transition-state theory on ωB97M-V//r²SCAN+rVV10 with a CCSD(T) cluster correction gives the reaction GeH4(g) + Cl* → GeH3* + HCl(g) (exchange with a surface group; the two bonds swap partners) at a surface Ge atom on Cl-covered Ge(110) (1.36 nm² cell) (remark: not checked against measurements; includes the strain of a crowded layer) a decadic logarithm of the rate per available site in 1/s, from the gas phase over the barrier, at 1 Torr and 300 °C of -19.4, a decadic logarithm of the rate per available site in 1/s, from the gas phase over the barrier, at 1 Torr and 400 °C of -16.1, a decadic logarithm of the rate per available site in 1/s, from the gas phase over the barrier, at 1 Torr and 500 °C of -13.6, a log₁₀ of the first-order rate constant for reaction from the adsorbed state, in s⁻¹, at 300 °C of -12.5 and a log₁₀ of the first-order rate constant for reaction from the adsorbed state, in s⁻¹, at 400 °C of -9.1. transition-state theory on rev-vdW-DF2//r²SCAN+rVV10 gives the etch step (*O)3Si(OH) + HCl(g) → (*O)2SiCl(OH) + *OH (HCl breaking the Si-O back bond) on amorphous SiO2 with 4.1 OH per nm² (at a site where one Si atom starts bonded to O at 1.60, O at 1.63, O at 1.64, O at 1.64 Å, 1.45 nm² cell) (remark: r2SCAN+rVV10 missed its lab check on barriers; one patch of a glass that a learned potential made; one site of one small amorphous model; the surface is metastable, as it has a lower form) a log10 of the rate in s⁻¹ at which a free site reacts over the barrier with the gas at 1 Torr, 25 °C of -16.0, a log10 of the rate in s⁻¹ at which a free site reacts over the barrier with the gas at 1 Torr, 250 °C of -8.1, a log10 of the rate in s⁻¹ at which a free site reacts over the barrier with the gas at 1 Torr, 600 °C of -3.9, a log10 of the first-order rate constant in s⁻¹ for reaction of the adsorbed reactant at 25 °C of -11.4, a log10 of the first-order rate constant in s⁻¹ for reaction of the adsorbed reactant at 250 °C of -1.5 and a log10 of the first-order rate constant in s⁻¹ for reaction of the adsorbed reactant at 600 °C of 3.7.